- (0 0 1) TiGe2 surface (Fddd), C54 structure, axes b < a < c, 17.5 Å slab relaxed in the 1×1 cell, cut between planes 2.19 Å apart, Ti+Ge terminated on both faces, Ti atom 0.19 Å below the outermost atom: r²SCAN (remark: the slab may have begun to change phase, so it may depend on the thickness) vertical shift from the bulk lattice site (positive towards the vacuum) -0.06 Å, in-plane shift Δr_∥ from the bulk lattice site 0.00 Å, net Bader charge 1.24 e, shortest Ti-Ge interatomic distance 2.565 Å
- (1 0 0) TiSi2 surface (Cmcm), C49 structure, axes a < c < b, 15.9 Å slab, relaxed in the 1×1 cell, a cut that shares one atomic plane's atoms between the two sides, with 1 Ti and 1 Si per cell outermost on one side and 1 Ti and 3 Si per cell on the other, on the side cut with 1 Ti and 1 Si per cell outermost, for the Ti atom 0.15 Å below the outermost atom: r²SCAN (remark: r2SCAN probably overstates the clean faces' magnetism) vertical shift from the bulk lattice site (positive towards the vacuum) -0.22 Å, in-plane shift Δr_∥ from the bulk lattice site 0.05 Å, net Bader charge 1.19 e, shortest Ti-Si interatomic distance 2.484 Å, atomic moment μ_at 0.08 Bohr magnetons
- NiGe (Pnma), (001) surface, MnP-type structure, axes b < a < c, 17.4 Å slab, relaxed in the 1×1 cell, cut between atomic planes 1.00 Å apart, with Ge outermost on both sides, for the Ni atom 1.25 Å below the outermost atom: r²SCAN vertical shift from the bulk lattice site (positive towards the vacuum) 0.00 Å, in-plane shift Δr_∥ from the bulk lattice site 0.01 Å, net Bader charge -0.18 e, shortest Ni-Ge interatomic distance 2.312 Å
- W (Im-3m), ledge along [0-11] characteristic of vicinal planes tilted towards (100) from the (211) face, stepped (12 5 5) face without reconstruction, monolayer steps, 15.5 Å terrace width, 13-coordinate W atom counting bonds up to 3.28 Å: GGA-PBEsol outward relaxation perpendicular to the vicinal surface relative to the bulk-terminated position 0.02 Å, average bond length change relative to bulk -0.6 %, centroid of the occupied d-projected DOS with respect to E_F -3.04 eV
- (1 1 1) SrTiO3 surface (Pm-3m), cubic perovskite structure, 15.8 Å slab, relaxed in the 1×1 cell, a cut that shares one atomic plane's atoms between the two sides, with O outermost on one side and Sr and O on the other, on the side cut with Sr and O outermost, for the O atom 0.52 Å below the outermost atom: r²SCAN (remark: in r2SCAN the structure is unstable, or nearly so, even before it's strained; may depend on the slab's thickness) vertical shift from the bulk lattice site (positive towards the vacuum) -0.29 Å, in-plane shift Δr_∥ from the bulk lattice site 0.48 Å, net Bader charge -1.28 e, shortest O-Ti interatomic distance 1.797 Å
- Co (Fm-3m), B step edge (close-packed, triangular microfacet) on the (111) face, stepped (221) face without reconstruction, monolayer steps, 7.1 Å terrace width, 11-coordinate Co atom counting bonds up to 2.94 Å: GGA-PBEsol outward relaxation perpendicular to the vicinal surface relative to the bulk-terminated position 0.04 Å, average bond length change relative to bulk -0.3 %, centroid of the occupied d-projected DOS with respect to E_F -2.21 eV, atomic moment μ_at 1.60 Bohr magnetons
- (1 0 0) InP surface (F-43m), relaxed 1×1 slab with P and In terminations, thickness 20.7 Å, interlayer spacing at the cut 1.48 Å, P-terminated side, In at a depth of 0.44 Å from the outermost atom: r²SCAN (remark: the clean faces are a reconstruction, which may need heat to form; may depend on the slab's thickness) vertical shift from the bulk lattice site (positive towards the vacuum) 0.09 Å, in-plane shift Δr_∥ from the bulk lattice site 1.48 Å, net Bader charge 0.79 e, shortest In-P interatomic distance 2.631 Å, atomic moment μ_at 0.00 Bohr magnetons
- Ti (P6_3/mmc), non-close-packed step running along [1-100] on the (0001) surface, average over 6-fold coordinated Ti atoms (neighbors within 3.41 Å) and both alternating single-layer steps on the unreconstructed stepped (1 1 -2 11) surface with 8.0 Å wide terraces: GGA-PBEsol outward relaxation perpendicular to the vicinal surface relative to the bulk-terminated position -0.20 Å, average bond length change relative to bulk -3.3 %, centroid of the occupied d-projected DOS with respect to E_F -0.90 eV
- Pt (Fm-3m), non-close-packed step running along [11-2] on the (111) surface, stepped (243) face without reconstruction, monolayer steps, 8.3 Å terrace width, 8-coordinate Pt atom counting bonds up to 3.32 Å: GGA-PBEsol outward relaxation perpendicular to the vicinal surface relative to the bulk-terminated position -0.13 Å, average bond length change relative to bulk -1.4 %, centroid of the occupied d-projected DOS with respect to E_F -2.74 eV
- Al (Fm-3m), kink in the A-type step on the (111) surface, unreconstructed vicinal (15 13 23) surface, kink spacing 12.8 Å, terrace width 9.3 Å, Al atom with coordination number 11 (cutoff 3.41 Å): GGA-PBEsol outward relaxation perpendicular to the vicinal surface relative to the bulk-terminated position 0.06 Å, average bond length change relative to bulk 0.2 %
- (10-10) BN surface (P6_3mc), wurtzite, 19.8 Å thick slab, relaxed (1×1) surface cell, cleaved across the 1.47 Å interlayer spacing, mixed B/N termination on both faces, B atom 0.56 Å below the topmost atom: r²SCAN vertical shift from the bulk lattice site (positive towards the vacuum) 0.12 Å, in-plane shift Δr_∥ from the bulk lattice site 0.03 Å, net Bader charge 2.26 e, shortest B-N interatomic distance 1.505 Å
- (1 0 0) CuAl2 surface (I4/mcm), C16 structure, 18.0 Å slab, relaxed in the 1×1 cell, a cut that shares one atomic plane's atoms between the two sides, with Al outermost on both sides, on one of the slab's two faces, for the Cu atom 1.66 Å below the outermost atom: r²SCAN vertical shift from the bulk lattice site (positive towards the vacuum) 0.06 Å, in-plane shift Δr_∥ from the bulk lattice site 0.03 Å, net Bader charge -1.68 e, d_min(Cu-Cu) 2.403 Å
- (1 1 0) RhSi surface (P2_13), B20 structure, 16.6 Å slab, relaxed in the 1×1 cell, cut between atomic planes 0.44 Å apart, with Si outermost on both sides, for the Si atom 0.56 Å below the outermost atom: r²SCAN vertical shift from the bulk lattice site (positive towards the vacuum) -0.08 Å, in-plane shift Δr_∥ from the bulk lattice site 0.09 Å, net Bader charge 0.62 e, shortest Si-Rh interatomic distance 2.402 Å
- (01-12) TaN surface (P-6m2), WC structure type, 16.3 Å relaxed slab, surface cell 1×1, cleavage spacing 0.42 Å, N/Ta terminated faces, at the Ta-terminated surface the N atom lying 0.80 Å below the outermost atom: r²SCAN (remark: r2SCAN probably overstates the clean faces' magnetism) vertical shift from the bulk lattice site (positive towards the vacuum) -0.07 Å, in-plane shift Δr_∥ from the bulk lattice site 0.01 Å, net Bader charge -1.62 e, shortest N-Ta interatomic distance 2.174 Å, atomic moment μ_at 0.01 Bohr magnetons
- Ta (Im-3m), kink in the [1-11]-directed step bounding the (110) terrace, Ta atom with coordination number 9 (cutoff 3.41 Å) on the unreconstructed (13 11 -4) vicinal surface, kink spacing 9.5 Å, terrace width 9.6 Å: GGA-PBEsol outward relaxation perpendicular to the vicinal surface relative to the bulk-terminated position -0.15 Å, average bond length change relative to bulk -2.2 %, centroid of the occupied d-projected DOS with respect to E_F -1.56 eV
- (1 0 0) AlN surface (F-43m), Al termination, N site 1.11 Å deeper than the outermost atom, 19.7 Å slab with N-terminated back face, cleaved at a 1.09 Å interplanar gap, geometry optimized with 1×1 periodicity: r²SCAN (remark: may depend on the slab's thickness) vertical shift from the bulk lattice site (positive towards the vacuum) 0.00 Å, in-plane shift Δr_∥ from the bulk lattice site 0.00 Å, net Bader charge -2.45 e, shortest N-Al interatomic distance 1.897 Å, atomic moment μ_at 0.06 Bohr magnetons
- NiSi2, non-close-packed step running along [11-2] on the (111) surface, CaF2-type, no reconstruction, terrace ending in a complete Si-Ni-Si sandwich, step one layer high, (375) vicinal, terrace width 9.5 Å, next-lowest-energy PBEsol edge termination at intermediate chemical potentials, lowest coordination 5 (Si), stoichiometric, Si site with CN 9 (cutoff 2.80 Å): GGA-PBEsol outward relaxation perpendicular to the vicinal surface relative to the bulk-terminated position 0.09 Å, average bond length change relative to bulk 0.0 %
- (0 0 1) NbAs surface (I4_1md), NbAs structure type, 17.6 Å relaxed slab, surface cell 1×1, cleavage spacing 1.97 Å, Nb/As terminated faces, at the As-terminated surface the Nb atom lying 0.99 Å below the outermost atom: r²SCAN (remark: r2SCAN probably overstates the clean faces' magnetism; the clean faces are a reconstruction, which may need heat to form) vertical shift from the bulk lattice site (positive towards the vacuum) 0.02 Å, in-plane shift Δr_∥ from the bulk lattice site 0.00 Å, net Bader charge 1.23 e, shortest Nb-As interatomic distance 2.624 Å
- NiAl (Pm-3m), kink in the [1-11]-directed step bounding the (110) terrace, unreconstructed (6 5 -2) vicinal slab, 8.3 Å between kinks, 7.7 Å terraces, kink with a deficit of 0.5 Al atoms relative to the crystal and its terraces, 12-fold coordinated Al (neighbours within 2.98 Å): GGA-PBEsol outward relaxation perpendicular to the vicinal surface relative to the bulk-terminated position 0.15 Å, average bond length change relative to bulk 0.8 %
- Ir (Fm-3m), kink in the [1-10]-directed step bounding the (110) terrace, unreconstructed, from vicinal (15 17 -3), kink spacing 8.1 Å, terrace width 10.2 Å, averaged over Ir atoms with coordination number 9 (cutoff 3.25 Å): GGA-PBEsol outward relaxation perpendicular to the vicinal surface relative to the bulk-terminated position -0.06 Å, average bond length change relative to bulk -1.6 %, centroid of the occupied d-projected DOS with respect to E_F -3.35 eV
- (10-10) SiO2 surface (P3_121), α-quartz structure, 17.0 Å slab, relaxed in the 1×1 cell, a corrugated cut whose sides interlock by 1.15 Å, with O outermost on both sides, on one of the slab's two faces, for the Si atom 2.12 Å below the outermost atom: r²SCAN (remark: the slab may have begun to change phase, so it may depend on the thickness; may depend on the slab's thickness) vertical shift from the bulk lattice site (positive towards the vacuum) -0.17 Å, in-plane shift Δr_∥ from the bulk lattice site 1.94 Å, net Bader charge 3.26 e, shortest Si-O interatomic distance 1.623 Å
- (0 1 0) Si2N2O surface (Cmc2_1), sinoite, lattice a > b > c, 16.5 Å thick slab, 1×1 relaxation cell, cleavage between atomic layers spaced 1.37 Å, both faces N-terminated, Si at a depth of 1.20 Å below the outermost atom: r²SCAN vertical shift from the bulk lattice site (positive towards the vacuum) 0.06 Å, in-plane shift Δr_∥ from the bulk lattice site 0.04 Å, net Bader charge 3.15 e, shortest Si-O interatomic distance 1.629 Å
- ZrAl3 (I4/mmm), (110) surface, D023 structure, 17.0 Å slab, relaxed in the 1×1 cell, a cut that shares one atomic plane's atoms between the two sides, with Al outermost on both sides, for the Al atom 2.43 Å below the outermost atom: r²SCAN (remark: r2SCAN probably overstates the clean faces' magnetism) vertical shift from the bulk lattice site (positive towards the vacuum) 0.17 Å, in-plane shift Δr_∥ from the bulk lattice site 0.01 Å, net Bader charge -0.37 e, d_min(Al-Al) 2.805 Å
- TiN (Fm-3m), kink in the [010]-directed step bounding the (100) terrace, unreconstructed vicinal (13 -1 3) surface, kink spacing 6.3 Å, terrace width 9.1 Å, kink with 0.5 extra N atoms relative to bulk and terraces, N atom with 3 neighbours within 2.53 Å: GGA-PBEsol outward relaxation perpendicular to the vicinal surface relative to the bulk-terminated position -0.04 Å, average bond length change relative to bulk -7.1 %